First-principles data

crystal & space group & system & theory & remark & substitution energy [eV] \\
\hline
CV2 & P-3m1 & In substituting for V, 1 in 18 & rev-vdW-DF2 & doubtful: it includes the strain energy of another functional's geometry & 3.31 \\
rhombohedral RhPd3Te6 & R3 & Se at the Te position (SeTe) (site 2 of 2), site fraction 1/18 & PET-OMat-S (machine-learned potential) & doubtful: it relaxed to a cell whose proportions differ from the given one's by over 8% & 0.13 \\